Simulation summary

## amorphous In-Ga-Zn oxide (In:Ga:Zn = 5:1:3), H on metal at an O vacancy holding one H (charge -1; with two electrons trapped on metals)
r2SCAN results
remark: such values missed their lab check, which had only other elements; a learned potential made the glass; most sites may ionize in a larger cell; most sites are probably less stable than at charge +1
²H nuclear quadrupole coupling constant C_Q (mean absolute value, 18 sites): 0.056 MHz
smallest absolute ²H quadrupole coupling constant C_Q among 18 sites: 0.035 MHz
max abs(C_Q) for ²H over 18 sites: 0.086 MHz
1σ spread in the magnitude of C_Q(²H) across 18 sites: 0.016 MHz
mean abs(C_Q) of ²H over 7 sites coordinated by 1 In and 1 Zn: 0.046 MHz
average of abs(C_Q) for hydrogen-2 over the 4 sites where it is bound to 2 Zn: 0.067 MHz

## a-In2O3, hydroxyl's H at interstitial H (charge +1)
LAK on r²SCAN geometries results
remark: such values missed their lab check, which had only other elements; a learned potential made the glass; some sites aren't minima in HSE06; some sites include a lasting rearrangement of the glass
²H nuclear quadrupole coupling constant C_Q (mean absolute value, 29 sites): 0.236 MHz
smallest absolute ²H quadrupole coupling constant C_Q among 29 sites: 0.101 MHz
max abs(C_Q) for ²H over 29 sites: 0.299 MHz
1σ spread in the magnitude of C_Q(²H) across 29 sites: 0.048 MHz
mean absolute value of C_Q(H-2) over the 6 sites where its O neighbour is bonded to 2 In: 0.231 MHz
mean absolute value of C_Q(H-2) over the 22 sites where its O neighbour is bonded to 3 In: 0.236 MHz

## amorphous In-Ga oxide (In:Ga = 1:2), hydroxyl's H at interstitial H (charge +1)
HSE06 on r²SCAN geometries results
remark: such values missed their lab check, which had only other elements; a learned potential made the glass; some sites aren't minima in HSE06; some sites include a lasting rearrangement of the glass
²H nuclear quadrupole coupling constant C_Q (mean absolute value, 32 sites): 0.226 MHz
smallest absolute ²H quadrupole coupling constant C_Q among 32 sites: 0.161 MHz
max abs(C_Q) for ²H over 32 sites: 0.290 MHz
1σ spread in the magnitude of C_Q(²H) across 32 sites: 0.041 MHz
mean absolute value of C_Q(H-2) over the 7 sites where its O neighbour is bonded to 2 Ga: 0.243 MHz
²H C_Q magnitude (mean of the 7 sites on O bonded to 2 In and 1 Ga): 0.199 MHz

## amorphous In-Zn mixed oxide with a molar In-to-Zn ratio of 1:1, H on metal at an O vacancy holding one H (charge -1; with two electrons trapped on metals)
r2SCAN results
remark: such values missed their lab check, which had only other elements; a learned potential made the glass; most sites may ionize in a larger cell; some sites aren't minima in HSE06; most sites are probably less stable than at charge +1
average of abs(C_Q) for hydrogen-2 over the 6 sites where it is bound to 2 Zn: 0.053 MHz

## amorphous In-Ga-Zn oxide (In:Ga:Zn = 2:1:3), H on metal at an O vacancy holding one H (charge +1)
r2SCAN results
remark: such values missed their lab check, which had only other elements; a learned potential made the glass; some sites include a lasting rearrangement of the glass
mean abs(C_Q) of ²H over 6 sites coordinated by 1 In and 1 Zn: 0.050 MHz

## amorphous In-Zn oxide (In:Zn = 1:3), hydroxyl's H at an O vacancy holding two H (charge +2)
r2SCAN results
remark: such values missed their lab check, which had only other elements; a learned potential made the glass
²H nuclear quadrupole coupling constant C_Q (mean absolute value, 7 sites): 0.248 MHz
smallest absolute ²H quadrupole coupling constant C_Q among 7 sites: 0.171 MHz
max abs(C_Q) for ²H over 7 sites: 0.295 MHz
1σ spread in the magnitude of C_Q(²H) across 7 sites: 0.046 MHz

## amorphous In-Zn mixed oxide with a molar In-to-Zn ratio of 5:1, H on metal at an O vacancy holding one H (charge +1)
HSE06 on r²SCAN geometries results
remark: such values missed their lab check, which had only other elements; a learned potential made the glass; some sites include a lasting rearrangement of the glass
mean abs(C_Q) of ²H over 4 sites coordinated by 1 In and 1 Zn: 0.060 MHz

## amorphous In-Ga-Zn-O (In:Ga:Zn = 1:1:2), H on metal at an O vacancy holding two H (charge +2)
LAK on r²SCAN geometries results
remark: such values missed their lab check, which had only other elements; a learned potential made the glass; some sites include a lasting rearrangement of the glass
²H nuclear quadrupole coupling constant C_Q (mean absolute value, 8 sites): 0.049 MHz
smallest absolute ²H quadrupole coupling constant C_Q among 8 sites: 0.034 MHz
max abs(C_Q) for ²H over 8 sites: 0.069 MHz
1σ spread in the magnitude of C_Q(²H) across 8 sites: 0.012 MHz